r2SCAN run on SmIrSb in No. 62 finished: Sm 5d projected DOS at the Fermi level (states/eV per Sm atom) = 0.44, Ir 5d projected DOS at the Fermi level (states/eV per Ir atom) = 0.48, Sb 5s projected DOS at the Fermi level (states/eV per Sb atom) = 0.033, Sb 5p projected DOS at the Fermi level (states/eV per Sb atom) = 0.29
r2SCAN run on ScNbCoRu in P4mm finished: Sc 3d projected DOS at the Fermi level (states/eV per Sc atom) = 0.42, Nb 4d projected DOS at the Fermi level (states/eV per Nb atom) = 1.11, Co 3d projected DOS at the Fermi level (states/eV per Co atom) = 0.35, Ru 4d projected DOS at the Fermi level (states/eV per Ru atom) = 0.34
r2SCAN run on EuCd₂P₂ in No. 164 finished: Eu 5d projected DOS at the Fermi level (states/eV per Eu atom) = 0.014, Eu 4f projected DOS at the Fermi level (states/eV per Eu atom) = 0.058, Cd 4d projected DOS at the Fermi level (states/eV per Cd atom) = 0.00, P 3p projected DOS at the Fermi level (states/eV per P atom) = 0.008
r2SCAN run on Mn₂Pd₃Au₃ in No. 71 finished: Mn 3d projected DOS at the Fermi level (states/eV per Mn atom) = 0.15, Pd 4d projected DOS at the Fermi level (states/eV per Pd atom) = 0.19, Au 5d projected DOS at the Fermi level (states/eV per Au atom) = 0.045
r2SCAN run on Mg4Pt15Zn in P4/mmm finished: Pt 5d projected DOS at the Fermi level (states/eV per Pt atom) = 0.92, Zn 3d projected DOS at the Fermi level (states/eV per Zn atom) = 0.023
r2SCAN run on Ir₁₁Zn₆B₆ in No. 47 finished: Ir 5d projected DOS at the Fermi level (states/eV per Ir atom) = 0.27, Zn 3d projected DOS at the Fermi level (states/eV per Zn atom) = 0.008, B 2p projected DOS at the Fermi level (states/eV per B atom) = 0.054
r2SCAN+rVV10 run on MgSn4Te5 in R-3m finished: Sn 5s projected DOS at the Fermi level (states/eV per Sn atom) = 0.00, Sn 5p projected DOS at the Fermi level (states/eV per Sn atom) = 0.003, Te 5s projected DOS at the Fermi level (states/eV per Te atom) = 0.00, Te 5p projected DOS at the Fermi level (states/eV per Te atom) = 0.00
r2SCAN run on YbOs₂P₂ in No. 139 finished: Yb 5d projected DOS at the Fermi level (states/eV per Yb atom) = 0.27, Yb 4f projected DOS at the Fermi level (states/eV per Yb atom) = 0.92, Os 5d projected DOS at the Fermi level (states/eV per Os atom) = 0.33, P 3p projected DOS at the Fermi level (states/eV per P atom) = 0.088
r2SCAN run on CaRu₂SiC in No. 63 finished: Ca 3d projected DOS at the Fermi level (states/eV per Ca atom) = 0.31, Ru 4d projected DOS at the Fermi level (states/eV per Ru atom) = 1.02, Si 3p projected DOS at the Fermi level (states/eV per Si atom) = 0.40, C 2p projected DOS at the Fermi level (states/eV per C atom) = 0.22
r2SCAN run on Ta₆Mo₅Cr in No. 71 finished: Ta 5d projected DOS at the Fermi level (states/eV per Ta atom) = 0.36, Mo 4d projected DOS at the Fermi level (states/eV per Mo atom) = 0.51, Cr 3d projected DOS at the Fermi level (states/eV per Cr atom) = 0.65
r2SCAN run on Pt₂Cu₂Ge in No. 166 finished: Pt 5d projected DOS at the Fermi level (states/eV per Pt atom) = 0.17, Cu 3d projected DOS at the Fermi level (states/eV per Cu atom) = 0.080, Ge 4s projected DOS at the Fermi level (states/eV per Ge atom) = 0.037, Ge 4p projected DOS at the Fermi level (states/eV per Ge atom) = 0.23
r2SCAN run on Y₂Co₃Ni in No. 166 finished: Y 4d projected DOS at the Fermi level (states/eV per Y atom) = 0.23, Co 3d projected DOS at the Fermi level (states/eV per Co atom) = 0.25, Ni 3d projected DOS at the Fermi level (states/eV per Ni atom) = 0.18